DFT results

HSE06 (relaxed in HSE06) run on an interstitial O2 molecule in amorphous In-Ga oxide (In:Ga = 3:1), at a site beside a void where it rests at charge 0 as a triplet O2 molecule, with O bonded to no metal, and O bonded to no metal (remark: a learned potential made the glass; not checked against measurements, and a related check on crystals missed; one site in one model) finished: effective correlation energy U_eff = 0.22 eV
HSE06 (relaxed in HSE06) run on an interstitial O2 molecule in amorphous In-Ga-Zn oxide (In:Ga:Zn = 1:3:2), mean over sites beside voids (remark: a learned potential made the glass; not checked against measurements, and a related check on crystals missed) finished: effective correlation energy U_eff = 0.14 eV